| Compound | Space group | Case | Functional | Result |
|---|---|---|---|---|
| magnesium indium selenide | P-42m | - | r2SCAN meta-GGA | second-order elastic constant C33 44.33 GPa; second-order elastic constant C44 23.74 GPa; νH 0.285; polycrystalline P-wave velocity 3.517 km/s; speed of sound (shear waves, polycrystal) 1.929 km/s; θD^el 209.4 K |
| Ir1 Ru9 | P-6m2 | - | DFT (PBEsol) | DOS within ~0.2 eV of EF 0.798 states/eV per atom |
| PbTiGeO5 | C2/c | at 16 GPa | r2SCAN0 | calculated lowest direct band-gap energy E_dir 3.731 eV; median optical excitation energy 9.238 eV |
| Ag4 Au5 Sb1 | P3m1 | at 8 GPa | DFT (PBEsol) | calculated energy gap 0.00 eV |